Crystal, Space group, System, Functional, Result
hexagonal Zr6FeBi2, "P-62m, hexagonal", (21-30) surface, r²SCAN, surface energy 1.33 J/m²
orthorhombic BeB2C2, "Pmmn, orthorhombic", -, r²SCAN, lattice thermal conductivity along a at 300 K by the Boltzmann equation in r2SCAN 164.16 W/(m K); lattice thermal conductivity along b at 300 K by the Boltzmann equation in r2SCAN 42.71 W/(m K); lattice thermal conductivity along c at 300 K by the Boltzmann equation in r2SCAN 159.64 W/(m K); free path beyond which half of the heat is carried at 300 K by the Boltzmann equation in r2SCAN 175.3 nm; mean lattice thermal conductivity with one isotope of each element at 300 K by the Boltzmann equation in r2SCAN 130.45 W/(m K); share of the heat-carrying phonons' scattering that is by four-phonon collisions at 300 K by the Boltzmann equation in r2SCAN 3.6 %
orthorhombic Li2SiS3, "Cmc21, orthorhombic", -, Boltzmann equation in r2SCAN+rVV10, "share of the lattice thermal conductivity that is tunnelling between modes at 300 K by the Boltzmann equation in r2SCAN 3.00 %; ratio of the best direction's lattice thermal conductivity to the worst's at 300 K by the Boltzmann equation in r2SCAN 1.39; lattice thermal conductivity in its worst direction at 300 K by the Boltzmann equation in r2SCAN 5.07 W/(m K); mean width of the phonons, as a share of their frequency, at 300 K by the Boltzmann equation in r2SCAN 1.60 %; mean lattice thermal conductivity at 300 K by the Boltzmann equation in r2SCAN 6.04 W/(m K)"
tetragonal Ba5SbI4, "I4/m, tetragonal", -, r²SCAN, shear modulus 12 GPa; Young's modulus 31 GPa